Simulation summary

PPd2SnSr (#129)
functional: r2SCAN meta-GGA
perceptual lightness L*: 82
CIELAB a*: -12
b*: 36
chroma (C*_ab): 38

Ca2PPt (#38)
functional: r2SCAN meta-GGA
perceptual lightness L*: 67
CIELAB a*: -1
b*: 1
chroma (C*_ab): 1

Ga4MgPd3Sr2 (#115)
functional: r2SCAN meta-GGA
perceptual lightness L*: 87
CIELAB a*: -1
b*: 9
chroma (C*_ab): 9

Rh5TiZn2 (#139)
functional: r2SCAN meta-GGA
perceptual lightness L*: 85
CIELAB a*: 0.00
b*: -1
chroma (C*_ab): 1